Simulation summary

α-cristobalite SiO2(101) surface with 4.9 single silanol groups/nm², reaction O-H* + SiHMe3 → O-SiMe3* + H2 (first ligand exchange), periodic cell with a 1.63 nm² cross section
functional: HSE06-D3(BJ)//r2SCAN+rVV10 with a ωB97M-V cluster correction
remark: r2SCAN+rVV10 missed its lab check on barriers
E(TS) − E(adsorbed reactants): 1.73 eV
energy of the transition state with respect to the infinitely separated reactants: 1.28 eV
reverse activation energy relative to the adsorbed products: 2.79 eV
overall energy barrier including desorption (largest rise from any state to a subsequent one): 1.73 eV